First-principles data

## Hg1 Pb3 S4 (P4̄3m, #215)
DFT-r2SCAN results
ρ: 5.928 g/cc
⟨d_NN⟩: 2.696 Å
a-axis lattice constant: 6.433 Å
Pb-site bond length averaged over the 4 nearest neighbours: 2.852 Å

## Ta7Fe (I4/mmm)
DFT-r2SCAN results
ρ: 16.15 g/cc
⟨d_NN⟩: 2.781 Å
a-axis lattice constant: 4.568 Å
c-axis lattice parameter: 13.03 Å
Fe-site bond length averaged over the 8 nearest neighbours: 2.767 Å

## C10H10CuN2S8 (P-1)
r2SCAN+D3(BJ) results
ρ: 2.000 g/cc
⟨d_NN⟩: 1.353 Å
a-axis lattice constant: 7.202 Å
lattice parameter b: 7.766 Å
c-axis lattice parameter: 15.00 Å
Cu-site bond length averaged over the 4 nearest neighbours: 2.223 Å

## Al1 Cr1 N2 Ti4 (P6̄m2, #187)
DFT-PBEsol results
ρ: 4.948 g/cc
⟨d_NN⟩: 2.234 Å
a-axis lattice constant: 2.935 Å
c-axis lattice parameter: 13.43 Å
Ti-site bond length averaged over the 3 nearest neighbours: 2.063 Å